With DD-RSH-CAM, we obtain for Cs2RbAsF6 [Fm-3m] (+0.8% uniaxial strain along [110]) a calculated smallest direct gap of 8.540 eV.

With optB88-vdW, we obtain for CN₂Nb₂W [Amm2] (+4.5% [010]/[001] shear strain) a density of states within about 0.2 eV of the Fermi level of 0.171 states/eV per atom, an energy relative to the unstrained cell of 13.15 meV/atom and a shear stress of 8.763 GPa.

Calculations on NNb₂Zr [P4/nmm] with HSE12s yield a volume of 15.2 Å³/atom.

With PET-OMat-S (machine-learned potential), we obtain for Ba₃La [Cmmm] a formation energy of 0.13 eV/atom.

With PBEsol, we obtain for Cl₆CsInNa₂ [R3] an elastic constant C33 of 27.19 GPa, an elastic constant C44 of 5.79 GPa, a Poisson's ratio (Hill average) of 0.325, a longitudinal speed of sound in a polycrystal of 2.825 km/s, a transverse speed of sound in a polycrystal of 1.438 km/s and an elastic Debye temperature of 157.4 K.

Calculations on VSe [P63/mmc] (-2.4% biaxial strain in the (0001) plane) with r2SCAN (remark: not the ground state) yield a density of states within about 0.2 eV of the Fermi level of 0.077 states/eV per atom, a spin polarisation near the Fermi level of 52.80 %, a largest spin moment on one atom of 2.702 μB, an energy relative to the unstrained cell of 10.80 meV/atom and a mean in-plane stress, positive in tension of -3.815 GPa.

With HSE06, we obtain for K2Cd2F4BrCl [I4mm] a calculated band gap of 4.58 eV.

Calculations on Sb₂Se₅Sn [P1] with SevenNet-l3i5+D3(BJ) (machine-learned potential) (remark: without LO-TO splitting) yield a highest zone-center phonon of 230 cm-1.

Calculations on Bi2S2Se [Immm] with optB86b-vdW (remark: doubtful: it includes the strain energy of another functional's geometry) yield a formation energy of -0.38 eV/atom.

With r2SCAN, we obtain for NaInSiO4 [I-4] a static dielectric constant of 5.6.

Calculations on As₆Ga₅In [P3m1] (cell parameters taken from InGa₅P₆) with r2SCAN (remark: without LO-TO splitting) yield a highest zone-center phonon of 316 cm-1.

Calculations on MoSi2-type AlAu₂ (+1% biaxial strain parallel to (001)) with SOGGA yield a volume of 16.1 Å³/atom.